1. chalcopyrite NaPN2 (space group I-42d): a photovoltaic cell's simulation (drift-diffusion, with HSE06's gap and AMSET on r2SCAN's bands) PCE under solar illumination 0 %
2. InCd2CuSe4 (space group Cm, No. 8): r²SCAN bulk elastic modulus 53 GPa
3. CaRb2F4 (space group I4/mmm, No. 139): AFQMC on cohesion (against r2SCAN+rVV10) cohesive energy correction ΔE_coh from AFQMC -0.13 eV per atom
4. Ti3Ba2O8 (space group C2/m, No. 12): r2SCAN+U density 4.81 g cm⁻³, energy above the convex hull of competing phases 70 meV atom⁻¹; vs experiment: Ti3Ba2O8 (phase not stated): density 5.91 g/cm³
5. SnTi5 (space group P2_1/m, No. 11): r²SCAN net magnetic moment μ 0.00 μB per atom
6. Mn8Ge (space group Fmmm), (113) surface: r²SCAN surface energy 1.59 J m-2
7. Ni4TiGeO8 (space group F-43m): HSE E (HSE06) 218 GPa, shear modulus μ 82.7 GPa, bulk modulus 200 GPa, minimum single-crystal shear modulus G_min 73.5 GPa
8. Li3GaB2O6 (space group P-1, No. 2): r²SCAN calculated energy band gap 4.97 eV
9. In2Rb2As2O (space group P6_3/mmc, No. 194), (11-22)-oriented surface: r2SCAN+rVV10 surface energy 0.61 J m-2
10. PbRb2S2 (space group P2_1/c, No. 14), (010)-oriented surface: r²SCAN surface energy 0.22 J m-2
11. ZrTi3As4 (space group P3m1): r²SCAN shear modulus μ 77 GPa, modulus of elasticity 191 GPa
12. SnHgLi2Te4 (space group I-42m, No. 121), (101)-oriented surface: r²SCAN ionization potential 5.36 eV
13. GaAg2BSe4 (space group I-4, No. 82): G₀W₀@r2SCAN (with r2SCAN's spin-orbit coupling added) calculated direct bandgap E_g,dir (G0W0 with SOC) 1.96 eV, calculated direct QP gap minus fundamental QP gap (G_0W_0, SOC included) 0.00 eV
14. ZrSc2N3 (space group P-3m1, No. 164): the RPA on the bulk modulus (on r2SCAN's orbitals) bulk modulus in the random-phase approximation 231 GPa
15. Ta2WOs (space group Fm-3m), (211) surface: r²SCAN surface energy 3.49 J m-2
16. Sn3ZnCa2 (space group P6_3/mmc, No. 194), (10-13)-oriented surface: r²SCAN (remark: perhaps lowered by a distortion) surface energy 0.73 J m-2
17. ReRh2Pt2 (space group I4/mmm), (103) surface: r²SCAN surface energy 2.33 J m-2
18. Nd3Ni2Al5 (space group P4/mbm): r2SCAN+rVV10 volume per atom 19.9 Å3/atom
19. Fe2V4Zr3 (space group P-1, No. 2): GGA-PBEsol shear modulus μ 50 GPa, modulus of elasticity 138 GPa
20. BaSF (space group C2/m, No. 12), (111)-oriented surface: r²SCAN E_vac − E_VBM (semilocal DFT) 4.49 eV, EA (semi-local DFT) 1.73 eV
21. CoSnF6 (space group R-3): r2SCAN+U density 4.51 g cm⁻³, energy above the convex hull of competing phases -73 meV atom⁻¹
22. K4CoMo3O12 (space group P-1): r2SCAN+U shear modulus μ 13 GPa, modulus of elasticity 35 GPa
23. Al2CaO4 (space group P2_1/m, No. 11): DD-RSH-CAM calculated energy by which the lowest direct gap exceeds the band gap with the DD-RSH-CAM functional 0.00 eV
24. Ir3LaGe2 (space group P6/mmm, No. 191): r²SCAN bulk elastic modulus 194 GPa